Simulation summary

Mg2CdS3 (Fdd2, no. 43), N_S defect, 16b site (0.0, 0.25, 0.37) by r2SCAN with HSE06 band edges => transition level ε(3+/2+) measured from the VBM 0.07 eV, transition level ε(3+/2+) measured down from the CBM 3.50 eV, transition level ε(2+/1+) measured from the VBM 0.56 eV, transition level ε(2+/1+) measured down from the CBM 3.01 eV, transition level ε(1+/0) measured from the VBM 0.72 eV, transition level ε(1+/0) measured down from the CBM 2.86 eV
CdBe2Se3 (Fdd2, no. 43), Se_Cd defect by HSE06 => transition level ε(2+/1+) measured from the VBM 0.21 eV, transition level ε(2+/1+) measured down from the CBM 3.13 eV, transition level ε(1+/0) measured from the VBM 0.61 eV, transition level ε(1+/0) measured down from the CBM 2.73 eV, transition level ε(0/2-) measured from the VBM 1.79 eV, transition level ε(0/2-) measured down from the CBM 1.56 eV
CaWO4 (I4_1/a, no. 88), F_O defect by r2SCAN with HSE06 band edges => zero-phonon line (ZPL) for hole capture at q = 0 4.13 eV, relaxation energy E_rel (hole capture, initial charge 0) 0.96 eV, mean phonon energy Eph for capture of a hole by the 0 charge state 79 meV, HR factor S, lower limit (h⁺ capture, charge state 0) 12.1, classical hole capture barrier (q = 0) 2.62 eV, peak emission energy Eem for hole capture at charge 0 (if radiative) 3.17 eV
CdSe (P63mc), Se on Cd's site, site 2a at 0 0 0 by DD-RSH-CAM (remark: further charges may be stable) => transition level ε(2+/1+) measured from the VBM 0.46 eV, transition level ε(2+/1+) measured down from the CBM 1.60 eV, transition level ε(1+/0) measured from the VBM 0.82 eV, transition level ε(1+/0) measured down from the CBM 1.24 eV, transition level ε(0/2-) measured from the VBM 2.02 eV, transition level ε(0/2-) measured down from the CBM 0.03 eV
CuPt-ordered In0.5Ga0.5P (R3m, no. 160), Sn_In defect, at the allowed chemical potentials that minimize its formation energy by r2SCAN with HSE06 band edges => defect formation energy at mid-gap -0.06 eV
wurtzite GaN, Br_N defect by DD-RSH-CAM (remark: further charges may be stable) => transition level ε(2+/1+) measured from the VBM 3.52 eV, transition level ε(2+/1+) measured down from the CBM 0.11 eV, transition level ε(1+/0) measured from the VBM 3.60 eV, transition level ε(1+/0) measured down from the CBM 0.03 eV
Cu3In2GaSe6 (C2, no. 5), Mg_Cu defect, 2b site (0, 0.25, 0.5) by r2SCAN with HSE06 band edges => transition level ε(1+/0) measured from the VBM 0.94 eV, transition level ε(1+/0) measured down from the CBM 0.01 eV
cubic Sc2O3, nearest-neighbor V_Sc–F_O pair by HSE06 (remark: shallow levels aren't counted) => minimum stable charge -2 e
PbFCl-type NdOCl, Se_Cl defect, at the allowed chemical potentials that minimize its formation energy by r2SCAN with HSE06 band edges => defect formation energy at mid-gap 0.38 eV
Bi4Cu4S9 (Pnma, no. 62), electron trapped by its own lattice distortion by r2SCAN => EST 0.12 eV, trap level below the conduction band edge 0.77 eV, lattice distortion energy 0.65 eV, hopping activation energy Ea 0.12 eV
ordered Sc0.25Al0.75N (Cm, no. 8), C_N defect, site 2a: 0.3 0 0.29 by r2SCAN with HSE06 band edges => number of unpaired electrons (q = +3) 0.00, number of unpaired electrons (q = +1) 0.00, number of unpaired electrons (q = 0) 1, number of unpaired electrons (q = -1) 0.00
Hg3BeS4 (I-42m), (001) surface, ending in half a plane of Hg over 2 S by r2SCAN => surface energy per unit area 0.29 J/m²
Zn2SnGeAs4 (I-4, no. 82), (101) surface, terminated by a half layer of Zn, with As beneath, from the bulk band edges by r2SCAN => electron affinity (EA) 4.50 eV
GdTiO3 (Pnma) by r2SCAN+U => distance between the nearest titanium and oxygen atoms 2.02 angstrom, distance between the nearest gadolinium and oxygen atoms 2.28 angstrom
SrBi6V4O20 (P-1, no. 2), Vac_Bi[0] defect, 2i site at (0.2, 0.71, 0.67), Bi-rich conditions by r2SCAN => defect formation energy 6.28 eV
cubic CaTiO3 (Pm-3m), (210) surface, ending in half a plane of CaO over TiO2 by r2SCAN => vertical relaxation of surface calcium (negative towards the centre of the slab) -0.21 angstrom, vertical relaxation of surface oxygen (negative towards the centre of the slab) -0.17 angstrom
Pd5SnAs (P4/mmm), (100) surface, ending in Pd3As over Pd2Sn by r2SCAN => vacuum work function 4.77 eV
CaInF5 (C2/c, no. 15), H_i defect by r2SCAN with HSE06 band edges => number of unpaired electrons (q = +1) 0.00, number of unpaired electrons (q = 0) 1, number of unpaired electrons (q = -1) 0.00
NiMn4O8 (C2/m, no. 12), (31-2) surface, O-terminated, with O and Mn beneath, from the bulk band edges by HSE06 => valence band maximum below the vacuum level 7.20 eV
rhombohedral Bi2Te3 (R-3m, no. 166), (01-111) surface, terminated by Te (out of BiTe), with Bi (out of BiTe) and Te beneath, from the bulk band edges by r2SCAN+rVV10 => valence band maximum below the vacuum level 5.01 eV [experiment: Bi2Te3 (R-3m): ionisation energy = 5.3 eV (photoemission threshold)]
Zr (P6_3/mmc, no. 194), (0001) surface, Zr-terminated, with Zr beneath by r2SCAN => vacuum work function 4.27 eV [experiment: Zr (α, P63/mmc): work function = 4.05 eV]
Ge0.875Cd0.125Se (Pnma, no. 62), chemically disordered alloy by HSE06 (remark: The cell didn't keep the structure that is given, since its atoms moved up to 1.0 Å from their sites, the atoms of one kind of site moved 0.71 Å together and it was strained by 10%, so its values are those of a distorted form) => theoretical VBM–CBM gap 1.19 eV
Tl3NbSe4 (I-43m, no. 217), (110) surface, terminated by a half layer of Tl, with Se beneath by r2SCAN+rVV10 => surface energy per unit area 0.26 J/m²
TlEuS2 (R-3m), neutral Tl vacancy, Tl-rich by r2SCAN+rVV10 => defect formation energy 2.00 eV
BaMo(PO4)2 (P-1, no. 2), (110) surface, O-terminated, with O beneath by r2SCAN+U => local moment on the molybdenum atoms nearest the surface 1.10 μ_B
orthorhombic antiperovskite Sr3SiO, B_Si defect, at the allowed chemical potentials that minimize its formation energy by r2SCAN+rVV10 with HSE06 band edges => defect formation energy at mid-gap 2.46 eV
TaRhSn (F-43m), (100) surface, ending in half a plane of Rh over TaSn by r2SCAN => surface energy per unit area 2.31 J/m²
YBi(AsO4)2 (I-4m2), (101) surface, ending in Y over 2 O, from the bulk band edges by r2SCAN => electron affinity (EA) 1.61 eV
Cu2ZnSnS4 (I-4, no. 82), Sb_Sn defect by HSE06 => transition level ε(1+/0) measured from the VBM 0.65 eV, transition level ε(1+/0) measured down from the CBM 0.66 eV, transition level ε(0/1-) measured from the VBM 1.17 eV, transition level ε(0/1-) measured down from the CBM 0.14 eV
TiS3 (P2_1/m, no. 11), (10-1) surface, terminated by a half layer of S, with Ti, a half layer of S and S beneath, from the bulk band edges by r2SCAN+rVV10 => valence band maximum below the vacuum level 5.37 eV
Sr4MoO6 (C2/c, no. 15), (11-1) surface, Sr2O2-terminated, with Sr beneath by r2SCAN+U => surface energy per unit area 0.86 J/m²
FeNi8 (I4/mmm, no. 139), (100) surface, terminated by 3 Ni, with FeNi2 beneath by r2SCAN => vertical relaxation of surface nickel (negative towards the centre of the slab) -0.07 angstrom